Calculated properties

compound & system & method & remark & mean Born dynamical charge of tungsten in the a direction [e] & average Born effective charge of W along the b axis [e] & mean tungsten Born dynamical charge along c [e] & mean Born dynamical charge of titanium in the a direction [e] & average Born effective charge of Ti along the b axis [e] & mean titanium Born dynamical charge along c [e] \\
\hline
anatase TiO2 with 2 W for Ti and 1 Ti vacancy in 8 formula units & lowest arrangement found, stress-free, space group P2, the ideal anatase cell's axes a ≤ b & PBEsol on r²SCAN+rVV10 geometries & not checked against measurements & 7.52 & 7.52 & 6.55 & 6.07 & 6.07 & 5.31 \\